We ran r2SCAN on ordered YTe₀.₅Se₀.₅ (011̄5) (R3m) and found that its specific surface energy is 0.69 J m⁻². We ran HSE06, with r2SCAN's spin-orbit correction on CuCdGaS₃ (I4̄2d) (light: lamp, lifetime: 1, gap: HSE06, bands: semilocal) and found that its calculated bandgap of the PV cell absorber is 1.89 eV. We ran r2SCAN on LiBSe2 (I-42d) and found that its incompressibility is 59 GPa. When MnFeGa₂ (P4/mmm) is calculated with r2SCAN+DMFT at 600 K with a fixed double counting, paramagnetic, the paramagnetic DMFT band gap is 0.0 eV, the largest equal-time local moment ⟨m_z²⟩^(1/2) from dynamical mean-field theory (DMFT) is 3.13 μB and the long-time μ_loc (DMFT) is 2.78 μB. We ran HSE06 fit to orders, Monte Carlo on Li4Fe3AlO8 (R-3m) (transition: Néel) and found that its Néel temperature TN from a fit to HSE06 energies of magnetic orderings is 52 K. We ran r2SCAN+U on Bi₃CuO₆ (P2/m) and found that its incompressibility is 93 GPa. When Mn₆AlGe (C2/m) is calculated with r2SCAN, the incompressibility is 76 GPa. We ran r2SCAN+U on TlNiP₃O₉ (R3) and found that its volume is 15.3 Å^3/atom. When CaLaCrTiO₆ (Pc) is calculated with r2SCAN+U, the volume is 11.5 Å^3/atom. We ran AFQMC on cohesion (with the RPA's size correction) on InGaAsP (R3m) and found that its AFQMC atomization energy per atom is 3.401 eV atom⁻¹ and its correlation fraction of the cohesive energy (E_coh^corr/E_coh) is 48 %. We ran r2SCAN on La2Ni3As4 (P-4m2) and found that its magnetic moment is 0.00 μB per atom. We ran r2SCAN on the (331) surface of FePd6Bi (Fm-3m) and found that its specific surface energy is 1.41 J m⁻². We ran r2SCAN on TiVB₂ (Amm2) and found that its magnetic moment is 0.00 μB per atom. When the (100) surface of MgNiGe (Pnma) (no spin) is calculated with r2SCAN, the electron work function is 3.29 eV. When the (112) surface of TiIrSi (Pnma) is calculated with r2SCAN, the specific surface energy is 2.20 J m⁻². When barium bromate (Fdd2) is calculated with diffusion Monte Carlo on cohesion (with LDA's fixed nodes), the diffusion Monte Carlo cohesive energy is 2.98 eV atom⁻¹. When V₂SiO₄ (Fd3̄m) is calculated with r2SCAN+U, the elastic shear modulus is 109 GPa and the Young modulus is 277 GPa. We ran HSE06 on PrEr3S6 (P21/m) and found that its volume is 23.2 Å^3/atom. When Zn₂Si₂AsP₃ (C2) is calculated with r2SCAN, the clamped-ion permittivity ε∞ computed with the r2SCAN functional is 9.84. We ran r2SCAN+rVV10 on layered LiMoO₂ (R3̄m) and found that its elastic shear modulus is 115 GPa and its Young modulus is 287 GPa. We ran r2SCAN on tolovkite (IrSbS) and found that its incompressibility is 151 GPa. When Nb₄VS₈ (0001) (P6₃/mmc) is calculated with r2SCAN+rVV10, the electron work function is 4.34 eV. When V₅Mn₄Os (P4/mmm) is calculated with r2SCAN, the largest site-resolved magnetic moment is 2.72 μB, the magnetization is 0.05 T and the magnitude of the spin polarisation P at the Fermi energy is 7 %. When TaPt3 (Pmmn) is calculated with a learned potential, quasi-harmonic to first order, on a structure that the potential relaxed and DFT didn't, the direction-averaged linear CTE at 300 K (MLIP) is 7.5 ppm/°C, the linear thermal expansivity α averaged over 300–1000 K with a machine-learned force field is 7.7 ppm/°C, the thermodynamic Grüneisen parameter at 300 K computed with a machine-learned interatomic potential is 2.47, the (∂P/∂T)_V at 300 K from a machine-learned interatomic potential is 6.47 MPa/K, the MLIP-predicted coefficient of thermal expansion αa at 300 K is 8.7 ppm/°C and the b-axis CTE at 300 K (ML potential) is 5.5 ppm/°C.